Simulation summary

Calculations on Cd_Ga-Ca_Ga in wurtzite gallium nitride in No. 186 (charge +1, spin 3/2, about C1 symmetry, nucleus: Ga with 4 N at 1.92 to 1.96 Å, 1.96 Å from the atom with the most spin, the lower in isotropic coupling's size of 2 such) with r²SCAN on HSE06 geometries (remark: a state with opposed spins is lower; the ground state is unsure) yield a quadrupole coupling eQVzz/h of ⁶⁹Ga of 17.8 MHz and a net spin on the atom (in its Voronoi cell) of -0.007 electrons.